Computed values

With PET-MAD-S 1.6 (machine-learned potential), we obtain for Ba4Hf3Te10 (barium hafnium telluride) [I4/mmm] an E_form of -1.42 eV per atom.

Calculations on KScIn2Br6 (potassium scandium indium bromide) [R3] (ordered R3 structure with 60% unlike-atom pairs) with HSE06 (remark: doubtful: a label or description may not fit the structure that was computed) yield a calculated energy band gap of 3.37 eV.